First-principles data

NaTlTeSe4 (Cm) | MACE-MPA-0 (machine-learned potential) | minimum optical phonon frequency ω_min at the Γ point (imaginary modes negative) 24.32 cm⁻¹
TiNbCu6 (P4/mmm) | DFT (PBEsol) | minimum optical phonon frequency ω_min at the Γ point (imaginary modes negative) -66.71 cm⁻¹
HfSnSe2Te2 (P-3m1), -3.6% uniaxial strain along [0001], other dimensions held | HSE06+D3(BJ) | minimum optical phonon frequency ω_min at the Γ point (imaginary modes negative) 36.81 cm⁻¹
Zn5Ge (C2/m), on the lattice of Pd5Ge | HSE06 hybrid DFT | minimum optical phonon frequency ω_min at the Γ point (imaginary modes negative) -69.96 cm⁻¹
In2Al3P5 (I-4m2) | PBE0 | minimum optical phonon frequency ω_min at the Γ point (imaginary modes negative) 63.21 cm⁻¹
Ba2MgInZn2Ga4 (C222), -0.5% biaxial strain in the (001) plane | DFT (PBEsol) | minimum optical phonon frequency ω_min at the Γ point (imaginary modes negative) 52.03 cm⁻¹
AgHgPTe4 (Pc) | r2SCAN meta-GGA | minimum optical phonon frequency ω_min at the Γ point (imaginary modes negative) 24.93 cm⁻¹
LaPd2 (Fd-3m) | r2SCAN meta-GGA | minimum optical phonon frequency ω_min at the Γ point (imaginary modes negative) 44.51 cm⁻¹
Zn8SeTe7 (P3m1), -3% biaxial strain in (10-10), no Poisson relaxation | DFT (PBEsol) | minimum optical phonon frequency ω_min at the Γ point (imaginary modes negative) 19.04 cm⁻¹
WAu5 (Cmmm) | DFT (PBEsol) | minimum optical phonon frequency ω_min at the Γ point (imaginary modes negative) 59.75 cm⁻¹
Ac4N2S3 (C2/m) | DFT (PBEsol) | minimum optical phonon frequency ω_min at the Γ point (imaginary modes negative) 61.95 cm⁻¹
Ti2Ni (I4/mcm), using the Hf2Ni cell parameters | PET-OMat-S (machine-learned potential) | minimum optical phonon frequency ω_min at the Γ point (imaginary modes negative) 45.03 cm⁻¹